Calculated properties

orthorhombic CaYAgSSe<sub>2</sub> (space group Cmcm, orthorhombic)
functional: PET-MAD-S 1.6+D3(BJ) (machine-learned potential)
ΔE<sub>f</sub>: -1.77 eV per atom

tetragonal Zr<sub>2</sub>PdAs<sub>3</sub> (space group P-4m2, tetragonal)
functional: r2SCAN
ΔE<sub>f</sub>: -0.94 eV per atom

tetragonal In<sub>4</sub>GaAl<sub>3</sub>Sb<sub>8</sub> (space group I-4m2, tetragonal)
functional: HSE06
remark: doubtful: it includes the strain energy of another functional's geometry
ΔE<sub>f</sub>: -0.24 eV per atom

orthorhombic ScTiPt<sub>2</sub> (space group Pmma, orthorhombic)
functional: PBEsol
ΔE<sub>f</sub>: -1.04 eV per atom

TiAu2Al (space group P63/mmc)
functional: vdW-DF2
ΔE<sub>f</sub>: -0.31 eV per atom

CaLa7Zn2 (space group Amm2)
functional: PBEsol
ΔE<sub>f</sub>: -0.08 eV per atom

hexagonal Y<sub>3</sub>CuSnS<sub>7</sub> (space group P6<sub>3</sub>, hexagonal)
functional: PET-MAD-S 1.6 (machine-learned potential)
ΔE<sub>f</sub>: -1.70 eV per atom

monoclinic VZrS<sub>3</sub>Se (space group Cm, monoclinic)
functional: rVV10
ΔE<sub>f</sub>: -1.19 eV per atom

trigonal SnPb<sub>3</sub>Ge<sub>4</sub> (space group P3m1, trigonal)
functional: PET-MAD-S 1.6 (machine-learned potential)
ΔE<sub>f</sub>: 0.20 eV per atom

hexagonal Mo<sub>4</sub>SiC<sub>2</sub>P (space group P-6m2, hexagonal)
functional: AM05
ΔE<sub>f</sub>: -0.24 eV per atom

SnP (space group R3m)
functional: r2SCAN+rVV10
ΔE<sub>f</sub>: 0.03 eV per atom

trigonal NbWS<sub>3</sub>Te (space group P3m1, trigonal)
functional: LDA
ΔE<sub>f</sub>: -0.88 eV per atom